Calculated properties

scheelite-type AgTcO4 in I41/a by GGA-PBEsol → calculated density 5.721 g cm⁻³, cell parameter along the c axis 11.33 Å; vs observed: a = 5.319, c = 11.875 Å (scheelite, X-ray diffraction)